First-principles data

* Hf3Zr3PtSb2 (P-62m): vdW-DF-C09 density of states within about 0.2 eV of the Fermi level 0.641 states/eV per atom
* OTi2Zn (Cmcm, orthorhombic): HSE06 formation energy -1.35 eV/atom
* PSb3Ti (Pm, monoclinic), +2% strain applied along the [010] axis: HSE06 (remark: doubtful) energy relative to the unstrained cell 2.871 meV/atom
* N3W2Zr2 (C2/m, monoclinic), +0.8% strain applied along the [100] axis: r²SCAN lattice constant a 10.89 Å, lattice constant b 3.082 Å, lattice constant c 5.475 Å, density 11.31 g/cm³, mean distance to the nearest neighbour 2.176 Å, shortest distance from W to its first shell of neighbours 2.127 Å
* SnTe4Y4 (C2/m, monoclinic): PBEsol density of states within about 0.2 eV of the Fermi level 0.166 states/eV per atom
* Pd2CuSn (Pmmm), at 4 GPa: r²SCAN volume 15.0 Å³/atom
* NbRu3 (I4/mmm, tetragonal): r²SCAN volume 14.6 Å³/atom
* Cd2STe3Zn2 (R3m, rhombohedral): PET-OMAD-S (machine-learned potential) volume 28.7 Å³/atom